Computed values

Q: What does PBE give for In substituting for Cd in CdZn3O4 (space group P-4m2) (1 in 4)?
A: The lattice constant a is 3.363 Å, the lattice constant c is 9.538 Å, the mean distance from the doped site to its 4 nearest neighbours is 2.123 Å and the change in volume per atom is 0.360 %.

Task: estimate the PBEsol result for fcc Fe (space group Fm-3m) (remark: not the ground state).
Answer: net moment 0.98 μB/atom
In experiments on Fe (fcc, Fm-3m), the saturation moment per atom is 2.5 μB (film, metastable fcc, epitaxial, high-spin, lattice constant 3.65 A).

Task: estimate the PBE result for the neutral carbon self-interstitial in SnSi5C6 (space group P3m1, #156) (supercell size: 36 atoms, reference: pure elements).
Answer: defect formation energy 5.21 eV

Task: estimate the PBE+D3(BJ) result for SnCuO2 (space group P4mm, #99).
Answer: density of states within about 0.2 eV of the Fermi level 0.436 states/eV per atom and mean Fermi velocity 3.267 10⁵ m/s

Task: estimate the MACE-MPA-0 (machine-learned potential) result for SiGe5N8 (space group R-3m).
Answer: volume 9.9 Å³/atom

Task: estimate the r2SCAN result for germanium replacing arsenic in CuAu-ordered Ga2PAs (1-in-8 replacement).
Answer: lattice constant a 3.928 Å, lattice constant c 5.567 Å, mean distance from the doped site to its 4 nearest neighbours 2.403 Å and change in volume per atom 0.072 %

Task: estimate the optB88-vdW result for the neutral zinc vacancy in ZnSnAs2 (space group R3m, #160) (supercell size: 28 atoms, reference: pure elements) (remark: doubtful: it includes the strain energy of another functional's geometry).
Answer: defect formation energy 1.65 eV

Q: What does PBEsol give for a neutral Zr vacancy (next to 2 S and 4 Se) in a sheet of ZrSSe (36-atom cell)?
A: The ionization energy is 5.99 eV.

Q: What does r2SCAN give for zirconium replacing titanium in gamma-TiAl (12.5% Zr doping)?
A: The density of states within about 0.4 eV of the Fermi level is 0.782 states/eV per atom.

Task: estimate the rev-vdW-DF2 result for the (100) surface of IrSbS (space group Pmn21) (9.6 Å film) (remark: doubtful: it includes the strain energy of another functional's geometry).
Answer: surface energy 1.64 J/m2

Task: estimate the PBEsol result for MnFeNi2 (space group I-4m2, #119) (remark: not the ground state).
Answer: energy of formation 0.06 eV/atom

Task: estimate the PBE result for Pt substituting for Ag in KMo2AgC2 (space group P-6m2) (1 in 4).
Answer: density of states within about 0.4 eV of the Fermi level 0.664 states/eV per atom